Simulation summary

| crystal | case | theory | remark | standard ΔG at 25 °C [kJ/mol] |
|---|---|---|---|---|
| aqueous conversion of [B(C2H3O2)2(OH)(H2O)] (tetrahedral, singlet, ligand bound by 2 carboxyl O) to [B(C2H3O2)(C2H4O2)(OH)2] (tetrahedral, singlet, ligand bound by 2 carboxyl O, protonated at carboxyl O) | balanced by liquid water; ligand, in any protonation state: acetate | PBE0-D3(BJ)/SMD//B3LYP-D4 with no outer waters | not checked against measurements | -5.9 |
| aqueous conversion of [Zn(C7H3NO4)(H2O)4] (octahedral, singlet, ligand bound by 1 carboxyl O and 1 ring N) to [Zn(C7H3NO4)(H2O)3] (trigonal bipyramidal, singlet, ligand bound by 1 carboxyl O and 1 ring N) | balanced by liquid water; ligand, in any protonation state: dipicolinate | LC-ωPBE-D3(BJ)/SMD//B3LYP-D4 with no outer waters | not checked against measurements | -6.1 |
| aqueous conversion of [Ce(C6H12NO4)(H2O)4]²⁺ (distorted dodecahedral, doublet, ligand bound by 2 alcohol OH, 1 amine N and 1 carboxyl O, protonated at coordinated alcohol O ×2) to [Ce(C6H12NO4)(H2O)5]²⁺ (capped square antiprismatic, doublet, ligand bound by 2 alcohol OH, 1 amine N and 1 carboxyl O, protonated at coordinated alcohol O ×2) | balanced by liquid water; ligand, in any protonation state: bicinate | LC-ωPBE-D3(BJ)/SMD//B3LYP-D4 with no outer waters | not checked against measurements | 5.5 |
| aqueous conversion of [Hg(C2HO4)(H2O)5]⁺ (octahedral, singlet, ligand bound by 1 carboxyl O, protonated at carboxyl O) to [Hg(C2HO4)(H2O)4]⁺ (trigonal bipyramidal, singlet, ligand bound by 1 carboxyl O, protonated at carboxyl O) | balanced by liquid water; ligand, in any protonation state: oxalate | ωB97M-V/SMD//B3LYP-D4 with no outer waters | not checked against measurements | 10.6 |
| the aqueous conversion of [Zr(C6H5O3)(OH)3(H2O)] (distorted octahedral, singlet, ligand bound by 1 carbonyl O and 1 phenolic O) to [Zr(C6H5O3)(OH)3] (trigonal bipyramidal, singlet, ligand bound by 1 carbonyl O and 1 phenolic O) | balanced by liquid water; ligand, in any protonation state: maltolate | LC-ωPBE-D3(BJ)/SMD//B3LYP-D4 with no outer waters | not checked against measurements | 9.7 |
| aqueous conversion of [Sc(C10H12N2O8)(H2O)]⁻ (distorted pentagonal bipyramidal, singlet, ligand bound by 2 amine N and 4 carboxyl O) to [Sc(C10H12N2O8)(H2O)2]⁻ (dodecahedral, singlet, ligand bound by 2 amine N and 4 carboxyl O) | balanced by liquid water; ligand, in any protonation state: ethylenediaminetetraacetate | r2SCAN-D4/SMD//B3LYP-D4 with no outer waters | not checked against measurements | 5.7 |
| aqueous conversion of [V(C4H4O6)(H2O)4]⁺ (octahedral, triplet, ligand bound by 1 alcohol O and 1 carboxyl O, protonated at alcohol O and carboxyl O) to [V(C4H4O6)(H2O)3]⁺ (octahedral, triplet, ligand bound by 1 alcohol OH and 2 carboxyl O, protonated at alcohol O and coordinated alcohol O) | balanced by liquid water; ligand, in any protonation state: L-tartrate | LC-ωPBE-D3(BJ)/SMD//B3LYP-D4 with no outer waters | not checked against measurements | 9.9 |
| aqueous conversion of [HgBr(H2O)4]⁺ (distorted square pyramidal, singlet) to [HgBr(H2O)2]⁺ (T-shaped, singlet) | stoichiometry completed with H₂O(l) | PBE0-D3(BJ)/SMD//B3LYP-D4 with no outer waters | not checked against measurements | -0.4 |